PBEsol gives IrNi2CuAl4 (space group Pmm2, orthorhombic) an electronic density of states near the Fermi level (within about 0.4 eV) of 0.326 states/eV per atom, a G_VRH of 83.36 GPa, an isotropic Young's modulus in the Voigt–Reuss–Hill (VRH) scheme of 216.5 GPa and a VRH Poisson's ratio of 0.298. SG4 predicts that SnGe3Pb5C (space group R3m, rhombohedral) has an electronic density of states near the Fermi level (within about 0.4 eV) of 0.426 states/eV per atom. PBEsol gives Au4In4Sn3Bi (space group Pm) an electronic density of states near the Fermi level (within about 0.4 eV) of 0.426 states/eV per atom, a G_VRH of 11.98 GPa, an isotropic Young's modulus in the Voigt–Reuss–Hill (VRH) scheme of 33.77 GPa, a highest phonon frequency at q = 0 for the cell used in the calculation of 152.8 cm^-1, a mixing energy relative to AuInBi and AuInSn in the R-3m structure of 1.961 meV/atom and a VRH Poisson's ratio of 0.410. r²SCAN gives Ru3Rh4Co7 (space group P3m1, trigonal) an electronic density of states near the Fermi level (within about 0.4 eV) of 1.008 states/eV per atom, a near-EF spin polarization of -20.48 % and a largest single-site spin moment (m_max) of 2.046 μB. LDA predicts that a neutral B interstitial in Ca2PtAl3 (space group P63/mmc) (36-atom cell) has an electronic density of states near the Fermi level (within about 0.4 eV) of 0.371 states/eV per atom. HISS predicts that a neutral H vacancy in LiPdH (space group P4/mmm) (48-atom cell) has an electronic density of states near the Fermi level (within about 0.4 eV) of 0.102 states/eV per atom. PBEsol gives a neutral Ti vacancy (next to 4 Co, 4 Ru and 6 Ti) in Ti3MoRuCo (space group P4mm) (24-atom cell) an electronic density of states near the Fermi level (within about 0.4 eV) of 0.891 states/eV per atom, a near-EF spin polarization of -1.16 %, a total spin moment ms of the cell of 0.963 μB and a largest single-site spin moment (m_max) of 0.339 μB. HISS predicts that a neutral Ir vacancy in Ir2AuZn3 (space group Cmmm) (24-atom cell) has an electronic density of states near the Fermi level (within about 0.4 eV) of 0.197 states/eV per atom. r2SCAN+SOC predicts that Zr3NbAl12 (space group P4mm) has an electronic density of states near the Fermi level (within about 0.4 eV) of 0.275 states/eV per atom. HSE06 predicts that Pb substituting for Ti in AlB2-type TiB2 (space group P6/mmm) (25% Pb) has an electronic density of states near the Fermi level (within about 0.4 eV) of 0.192 states/eV per atom. HSE06 predicts that a neutral Ta vacancy (site 2 of 2) in TiTa2Nb3C3 (space group R3) (36-atom cell) has an electronic density of states near the Fermi level (within about 0.4 eV) of 0.414 states/eV per atom. PBEsol predicts that Ca6PdAu5 (space group C2/m) has an electronic density of states near the Fermi level (within about 0.4 eV) of 0.556 states/eV per atom. r2SCAN+rVV10 gives V4Cr (space group R-3m, rhombohedral) an electronic density of states near the Fermi level (within about 0.4 eV) of 1.259 states/eV per atom. vdW-DF-cx predicts that Ba-site Sr (SrBa) in Ba6Pt2Au (space group P-31m, trigonal) (substituted fraction x = 1/18) has an electronic density of states near the Fermi level (within about 0.4 eV) of 0.544 states/eV per atom. r2SCAN+SOC gives Bi-site Ge (GeBi) (site 1 of 2) in Ni2InBi (space group P-6m2, hexagonal) (substituted fraction x = 1/9) an electronic density of states near the Fermi level (within about 0.4 eV) of 0.603 states/eV per atom. r²SCAN predicts that Ba2Ag3In4Ga (space group P-4m2, tetragonal) has an electronic density of states near the Fermi level (within about 0.4 eV) of 0.519 states/eV per atom. r2SCAN+SOC predicts that Pd-site Pt (PtPd) in Pd3Te8 (space group R-3, rhombohedral) (substituted fraction x = 1/9) has an electronic density of states near the Fermi level (within about 0.4 eV) of 0.507 states/eV per atom. HISS gives MgLu2Ge2 (space group P4/mbm, tetragonal) an electronic density of states near the Fermi level (within about 0.4 eV) of 0.188 states/eV per atom. HSE06 predicts that Ti3B4 (space group Immm, orthorhombic) has an electronic density of states near the Fermi level (within about 0.4 eV) of 0.251 states/eV per atom. HISS predicts that CaMg2Rh (space group Pnma) has an electronic density of states near the Fermi level (within about 0.4 eV) of 0.405 states/eV per atom. HISS predicts that Pt-site Pd (PdPt) in Pt2AgSe4 (space group I4_1/amd, tetragonal) (substituted fraction x = 1/8) (remark: doubtful: this method may have relaxed the cell to another structure than the given one) has an electronic density of states near the Fermi level (within about 0.4 eV) of 0.292 states/eV per atom. LDA gives GeSi5C6 (space group Cm) an electronic density of states near the Fermi level (within about 0.4 eV) of 0.082 states/eV per atom. r²SCAN gives a neutral Si vacancy (VSi) (site 1 of 5) in Si5C (space group P2/m, monoclinic) (24 atoms/cell) an electronic density of states near the Fermi level (within about 0.4 eV) of 0.133 states/eV per atom. PBEsol gives ScTa8 (space group I4/mmm, tetragonal) an electronic density of states near the Fermi level (within about 0.4 eV) of 1.364 states/eV per atom. BEEF-vdW predicts that a neutral Hf vacancy (VHf) (8-fold site) in Hf2STe3 (space group C2/m, monoclinic) (36 atoms/cell) has an electronic density of states near the Fermi level (within about 0.4 eV) of 0.308 states/eV per atom. OFR2 predicts that HfZn3Ga3 (space group R-3m, rhombohedral) has an electronic density of states near the Fermi level (within about 0.4 eV) of 0.280 states/eV per atom. HSE06 gives Sb-site Ge (GeSb) in TiPd2Sb (space group P4/mmm, tetragonal) (substituted fraction x = 1/8) an electronic density of states near the Fermi level (within about 0.4 eV) of 0.447 states/eV per atom. HISS gives Ir-site As (AsIr) in CuAu-type NbIr (substituted fraction x = 1/16) an electronic density of states near the Fermi level (within about 0.4 eV) of 0.534 states/eV per atom. optB86b-vdW gives Cr3W3Pt2 (space group R32, rhombohedral) an electronic density of states near the Fermi level (within about 0.4 eV) of 1.052 states/eV per atom, a near-EF spin polarization of -10.21 % and a largest single-site spin moment (m_max) of 0.821 μB. LDA gives a neutral Ge vacancy (site 3 of 5) in SnGe5 (space group P-3m1) (36-atom cell) (remark: doubtful) an electronic density of states near the Fermi level (within about 0.4 eV) of 0.222 states/eV per atom. BEEF-vdW predicts that a neutral Nb vacancy (VNb) (14-fold site) in Nb4Ru5Zn (space group P4/mmm, tetragonal) (40 atoms/cell) has an electronic density of states near the Fermi level (within about 0.4 eV) of 0.839 states/eV per atom. r²SCAN predicts that Pd-site Cd (CdPd) (site 2 of 5) in MnPd14Ga (space group P4/mmm, tetragonal) (substituted fraction x = 1/28) has an electronic density of states near the Fermi level (within about 0.4 eV) of 0.934 states/eV per atom, a near-EF spin polarization of -11.67 % and a largest single-site spin moment (m_max) of 4.129 μB.